transition-state theory on r²SCAN+rVV10 run on fluorinated α-Al2O3 (0001) surface with an F coverage of 10.2 nm⁻², ligand transfer F* + SiCl3(CH3) → Cl* + SiFCl2(CH3), which hands Cl to a top Al atom (originally bonded to 2 O and 2 F), 1.37 nm² supercell (remark: this method missed its lab check on barriers; the barrier may be largely the molecule's release from another site; the starting site has a lower form) finished: base-10 logarithm of the forward rate per unoccupied site in s⁻¹, from the gas at 1 Torr, 150 °C = -0.9, base-10 logarithm of the forward rate per unoccupied site in s⁻¹, from the gas at 1 Torr, 250 °C = -0.6, base-10 logarithm of the forward rate per unoccupied site in s⁻¹, from the gas at 1 Torr, 350 °C = -0.4, base-10 logarithm of the forward rate constant in s⁻¹ at 150 °C, with the adsorbed state as the initial state = 5.3, base-10 logarithm of the forward rate constant in s⁻¹ at 250 °C, with the adsorbed state as the initial state = 6.6, base-10 logarithm of the forward rate constant in s⁻¹ at 350 °C, with the adsorbed state as the initial state = 7.5
transition-state theory on HSE06-D3(BJ)//r²SCAN+rVV10 with a CCSD(T) cluster correction run on stepped Si(001)-(2×1) with rebonded SB steps, H-terminated except at the reaction site, reaction C2H4(g) → C2H4* (addition to dangling bonds; one C atom bonds to each site) at the two atoms of the upper terrace's last dimer (bare Si and bare Si), 4.73 nm² supercell (remark: r2SCAN+rVV10 missed its lab check on barriers) finished: log10 of the rate in s⁻¹ per unoccupied site for gas-phase reactant at 1 Torr crossing the barrier at 400 °C = 2.5, log10 of the rate in s⁻¹ per unoccupied site for gas-phase reactant at 1 Torr crossing the barrier at 600 °C = 2.4, log10 of the rate in s⁻¹ per unoccupied site for gas-phase reactant at 1 Torr crossing the barrier at 800 °C = 2.3, log10 of the rate in s⁻¹ per unoccupied site for gas-phase reactant at 1 Torr crossing the barrier at 1000 °C = 2.3, base-10 logarithm of the rate constant (s⁻¹) at 400 °C, with the adsorbed state as the initial state = 11.8
transition-state theory on RPBE//r²SCAN+rVV10 run on unpassivated InAs(110) surface, etch step CH3F(g) → CH3 (on 1 As) + F (on 1 In) (CH3F breaking its C-F bond), cell area 1.57 nm² (remark: not checked against measurements) finished: log10 of the forward rate per vacant site (s⁻¹) from the gas at a reactant partial pressure of 1 Torr and 25 °C = -13.2, log10 of the forward rate per vacant site (s⁻¹) from the gas at a reactant partial pressure of 1 Torr and 250 °C = -6.8, log10 of the forward rate per vacant site (s⁻¹) from the gas at a reactant partial pressure of 1 Torr and 600 °C = -3.1
transition-state theory on HSE06-D3(BJ)//r²SCAN+rVV10 with a CCSD(T) cluster correction run on α-cristobalite SiO2(101) with 4.9 single silanols per nm², reaction O-SiH3* + iPrOH → O-SiH2(OiPr)* + H2 (co-reactant's ligand exchange; following O-H* + SiH3(NiPr2) → O-SiH3* + HNiPr2; the grafted Si is bonded to one O of the surface), 1.63 nm² cell (remark: r2SCAN+rVV10 missed its lab check on barriers; a higher saddle may lie on the way) finished: log10 of the gas-surface reaction rate per available site (s⁻¹) at a reactant partial pressure of 1 Torr and 100 °C = -10.2, log10 of the gas-surface reaction rate per available site (s⁻¹) at a reactant partial pressure of 1 Torr and 200 °C = -8.2, log10 of the gas-surface reaction rate per available site (s⁻¹) at a reactant partial pressure of 1 Torr and 300 °C = -6.9, log10 of the gas-surface reaction rate per available site (s⁻¹) at a reactant partial pressure of 1 Torr and 400 °C = -6.0, log_10 k(100 °C) for barrier crossing by the adsorbed reactant (k in s⁻¹) = -9.0, log_10 k(200 °C) for barrier crossing by the adsorbed reactant (k in s⁻¹) = -4.8
transition-state theory on HSE06-D3(BJ)//r²SCAN+rVV10 run on otherwise clean InN(10-10), reaction H2(g) + CH3* → H* + CH4(g) (exchange with a surface group; the molecule's H atom bonds to the surface group's C atom, and the rest of the molecule stays on the surface) at a surface In atom, a neighbouring N bears H, 1.61 nm² cell (remark: not checked against measurements) finished: log10 of the rate in s⁻¹ per unoccupied site for gas-phase reactant at 1 Torr crossing the barrier at 400 °C = -4.0, log10 of the rate in s⁻¹ per unoccupied site for gas-phase reactant at 1 Torr crossing the barrier at 550 °C = -2.7, log10 of the rate in s⁻¹ per unoccupied site for gas-phase reactant at 1 Torr crossing the barrier at 700 °C = -1.8
transition-state theory on rev-vdW-DF2//r²SCAN+rVV10 run on adsorbate-free zinc-blende ZnS(110) surface, etch step CH3F(g) → CH3 (on 1 S) + F (on 1 Zn) (CH3F breaking its C-F bond), 1.22 nm² supercell (remark: not checked against measurements) finished: base-10 logarithm of the forward rate per unoccupied site in s⁻¹, from the gas at 1 Torr, 25 °C = -10.6, base-10 logarithm of the forward rate per unoccupied site in s⁻¹, from the gas at 1 Torr, 250 °C = -5.3, base-10 logarithm of the forward rate per unoccupied site in s⁻¹, from the gas at 1 Torr, 600 °C = -2.3, base-10 logarithm of the forward rate constant in s⁻¹ at 25 °C, with the adsorbed state as the initial state = -6.1, base-10 logarithm of the forward rate constant in s⁻¹ at 250 °C, with the adsorbed state as the initial state = 1.4, base-10 logarithm of the forward rate constant in s⁻¹ at 600 °C, with the adsorbed state as the initial state = 5.4
transition-state theory on rev-vdW-DF2//r²SCAN+rVV10 run on H-covered Ge(111) with one adatom bound to each topmost Ge, etch step (*Ge)GeH2Cl + H2O(g) → *GeH + GeH2Cl(OH)(g) (H2O breaking the last Ge-Ge back bond), cell area 1.25 nm² (remark: r2SCAN+rVV10 missed its lab check on barriers) finished: log10 of the forward rate per vacant site (s⁻¹) from the gas at a reactant partial pressure of 1 Torr and 25 °C = -20.1, log10 of the forward rate per vacant site (s⁻¹) from the gas at a reactant partial pressure of 1 Torr and 250 °C = -10.7, log10 of the forward rate per vacant site (s⁻¹) from the gas at a reactant partial pressure of 1 Torr and 600 °C = -5.6, log10 of the forward rate constant (s⁻¹) at 25 °C, starting from the adsorbed reactant = -14.1, log10 of the forward rate constant (s⁻¹) at 250 °C, starting from the adsorbed reactant = -3.6
transition-state theory on r²SCAN+rVV10 run on β-Si3N4(10-10) with 4.5 NH2 and 4.5 NH per nm², etch step (*N)3Si(NH2) + HF(g) → (*N)2SiF(NH2) + *NH (HF breaking the Si-N back bond), 1.32 nm² cell (remark: this method missed its lab check on barriers; a higher saddle may lie on the way) finished: log10 of the forward rate per vacant site (s⁻¹) from the gas at a reactant partial pressure of 1 Torr and 250 °C = -5.8, log10 of the forward rate per vacant site (s⁻¹) from the gas at a reactant partial pressure of 1 Torr and 600 °C = -2.4, log10 of the forward rate constant (s⁻¹) at 25 °C, starting from the adsorbed reactant = -16.3, log10 of the forward rate constant (s⁻¹) at 250 °C, starting from the adsorbed reactant = -3.8, log10 of the forward rate constant (s⁻¹) at 600 °C, starting from the adsorbed reactant = 2.8
transition-state theory on RPBE//r²SCAN+rVV10 run on clean Al(111), reaction GaMe3 → GaMe2* + Me* (dissociative adsorption), 1.10 nm² supercell (remark: r2SCAN+rVV10 missed its lab check on barriers) finished: log10 of the rate in s⁻¹ per unoccupied site for gas-phase reactant at 1 Torr crossing the barrier at 300 °C = -3.9, log10 of the rate in s⁻¹ per unoccupied site for gas-phase reactant at 1 Torr crossing the barrier at 400 °C = -3.2
transition-state theory on rev-vdW-DF2//r²SCAN+rVV10 run on bixbyite Y2O3(111) fluorinated to 9.3 F nm⁻², etch step *YF3 + HF(g) → *YF3-F + H (on 1 O), where F is shared with Y (HF splitting its H-F bond), cell area 1.94 nm² (remark: not checked against measurements; the surface has many forms, and lower ones may exist) finished: log10 of the forward rate per vacant site (s⁻¹) from the gas at a reactant partial pressure of 1 Torr and 250 °C = 0.0, log10 of the forward rate per vacant site (s⁻¹) from the gas at a reactant partial pressure of 1 Torr and 600 °C = 1.1, log10 of the forward rate constant (s⁻¹) at 25 °C, starting from the adsorbed reactant = -4.8, log10 of the forward rate constant (s⁻¹) at 250 °C, starting from the adsorbed reactant = 2.8, log10 of the forward rate constant (s⁻¹) at 600 °C, starting from the adsorbed reactant = 6.9
transition-state theory on RPBE//r²SCAN+rVV10 run on amorphous HfO2 with 6.7 F/nm², ligand transfer F* + Ga(CH3)3 → CH3* + GaF(CH3)2, which hands CH3 to a top Hf atom (originally bonded to 5 F and 1 O), 1.19 nm² supercell (remark: r2SCAN+rVV10 missed its lab check on barriers; a higher saddle may lie on the way; a lower path may exist; one patch of a glass that a learned potential made; the barrier may be largely the molecule's release from another site; the saddle may be that of another motion; the surface is metastable, as it has a lower form) finished: base-10 logarithm of the forward rate per unoccupied site in s⁻¹, from the gas at 1 Torr, 150 °C = -15.3, base-10 logarithm of the forward rate per unoccupied site in s⁻¹, from the gas at 1 Torr, 250 °C = -12.3, base-10 logarithm of the forward rate per unoccupied site in s⁻¹, from the gas at 1 Torr, 350 °C = -10.3
transition-state theory on r²SCAN+rVV10 run on hydroxylated bixbyite In2O3(111) with 3.4 bridging OH/nm², reaction O-ZnMe* + H2O → O-Zn(OH)* + CH4 (co-reactant's ligand exchange; following O-H* + ZnMe2 → O-ZnMe* + CH4; the grafted Zn is bonded to one O and one OH of the surface), 1.78 nm² supercell (remark: this method missed its lab check on barriers) finished: log10 of the rate in s⁻¹ per unoccupied site for gas-phase reactant at 1 Torr crossing the barrier at 300 °C = 0.0, log10 of the rate in s⁻¹ per unoccupied site for gas-phase reactant at 1 Torr crossing the barrier at 400 °C = 0.3, base-10 logarithm of the rate constant (s⁻¹) at 100 °C, with the adsorbed state as the initial state = -3.8, base-10 logarithm of the rate constant (s⁻¹) at 200 °C, with the adsorbed state as the initial state = -0.3, base-10 logarithm of the rate constant (s⁻¹) at 300 °C, with the adsorbed state as the initial state = 1.9, base-10 logarithm of the rate constant (s⁻¹) at 400 °C, with the adsorbed state as the initial state = 3.5
transition-state theory on HSE06-D3(BJ)//r²SCAN+rVV10 run on clean GaSb(110) surface, reaction NH3(g) → NH2* + H* (dissociative adsorption; NH2 goes to the Ga atom and H to the Sb atom) at two bonded surface atoms (bare Ga and bare Sb), 1.58 nm² supercell (remark: r2SCAN+rVV10 missed its lab check on barriers) finished: log10 of the rate in s⁻¹ per unoccupied site for gas-phase reactant at 1 Torr crossing the barrier at 400 °C = -3.7, log10 of the rate in s⁻¹ per unoccupied site for gas-phase reactant at 1 Torr crossing the barrier at 550 °C = -2.4, log10 of the rate in s⁻¹ per unoccupied site for gas-phase reactant at 1 Torr crossing the barrier at 700 °C = -1.5, base-10 logarithm of the rate constant (s⁻¹) at 400 °C, with the adsorbed state as the initial state = -1.7, base-10 logarithm of the rate constant (s⁻¹) at 550 °C, with the adsorbed state as the initial state = 1.1, base-10 logarithm of the rate constant (s⁻¹) at 700 °C, with the adsorbed state as the initial state = 3.1
transition-state theory on rev-vdW-DF2//r²SCAN+rVV10 run on Si0.5Ge0.5(100), with OH on each dimer's Si and H on its Ge, on alternate sides of the row, etch step (*Ge)2(*GeH)Si(OH) + HF(g) → (*Ge)2SiF(OH) + *GeH2 (HF breaking the Si-Ge dimer bond), at the Si that starts bonded to O at 1.66, Ge at 2.39, Ge at 2.39 and Ge at 2.46 Å, whose 2.46 Å bond breaks, 1.22 nm² cell (remark: r2SCAN+rVV10 missed its lab check on barriers; one random arrangement of the alloy) finished: log10 of the forward rate per vacant site (s⁻¹) from the gas at a reactant partial pressure of 1 Torr and 25 °C = -11.3, log10 of the forward rate per vacant site (s⁻¹) from the gas at a reactant partial pressure of 1 Torr and 250 °C = -5.2, log10 of the forward rate per vacant site (s⁻¹) from the gas at a reactant partial pressure of 1 Torr and 600 °C = -1.9, log10 of the forward rate constant (s⁻¹) at 25 °C, starting from the adsorbed reactant = -10.5, log10 of the forward rate constant (s⁻¹) at 250 °C, starting from the adsorbed reactant = -0.3, log10 of the forward rate constant (s⁻¹) at 600 °C, starting from the adsorbed reactant = 5.2
transition-state theory on r²SCAN+rVV10 run on unpassivated GaAs(110) surface, etch step *AsH + HF(g) → F (on 1 Ga) + *AsH-H (HF splitting its H-F bond; once the site has reacted with 1 HF), cell area 1.35 nm² (remark: not checked against measurements) finished: log10 of the forward rate per vacant site (s⁻¹) from the gas at a reactant partial pressure of 1 Torr and 250 °C = 0.5, log10 of the forward rate per vacant site (s⁻¹) from the gas at a reactant partial pressure of 1 Torr and 600 °C = 1.6, log10 of the forward rate constant (s⁻¹) at 25 °C, starting from the adsorbed reactant = -7.6, log10 of the forward rate constant (s⁻¹) at 250 °C, starting from the adsorbed reactant = 1.4, log10 of the forward rate constant (s⁻¹) at 600 °C, starting from the adsorbed reactant = 6.3
transition-state theory on rev-vdW-DF2//r²SCAN+rVV10 run on (010)-oriented β-Ga2O3 with a hydroxylated surface, 5.8 terminal and 5.8 bridge-bonded OH per nm², reaction OH* + H2S → SH* + H2O (surface group's replacement), 1.37 nm² supercell (remark: not checked against measurements; the barrier may be largely the molecule's release from another site; the products lie above the transition state) finished: log10 of the rate in s⁻¹ per unoccupied site for gas-phase reactant at 1 Torr crossing the barrier at 100 °C = 4.0, log10 of the rate in s⁻¹ per unoccupied site for gas-phase reactant at 1 Torr crossing the barrier at 200 °C = 3.5, log10 of the rate in s⁻¹ per unoccupied site for gas-phase reactant at 1 Torr crossing the barrier at 300 °C = 3.2, log10 of the rate in s⁻¹ per unoccupied site for gas-phase reactant at 1 Torr crossing the barrier at 400 °C = 3.1, base-10 logarithm of the rate constant (s⁻¹) at 100 °C, with the adsorbed state as the initial state = 8.8, base-10 logarithm of the rate constant (s⁻¹) at 200 °C, with the adsorbed state as the initial state = 9.6